AlBe$_{3}$CuO$_{5}$ in P3m1 by r²SCAN+U -> theoretical band gap 3.3 eV
HfAl4C4 in P-3m1 by DFT-r2SCAN -> volume 12 Å³ per atom
BiCl$_{6}$InRb in F$\bar{4}$3m by DFT-r2SCAN -> volume 34 Å³ per atom
Nb$_{3}$Ti in Fm$\bar{3}$m by DFT-r2SCAN -> density 7.60 g/cm³, energy above competing phases 43 meV/atom, cohesive energy 5.95 eV/atom, states at Fermi level 1.44 per eV per atom
BaBi$_{4}$Cs$_{3}$O$_{12}$ in Im$\bar{3}$m by r²SCAN+rVV10 -> energy above competing phases 26 meV/atom, states at Fermi level 0.06 per eV per atom
Be$_{6}$O$_{8}$Si in I$\bar{4}$2m by DFT-r2SCAN -> shear modulus 137 GPa, Young's modulus 333 GPa
FeSi2 in P4/mmm, (101) surface by DFT-r2SCAN -> surface energy 1.7 J/m²
Ti4Be2ZnB4 in Cmmm by anisotropic Eliashberg theory in r²SCAN -> superconducting temperature by anisotropic Eliashberg theory in r2SCAN 0.0 K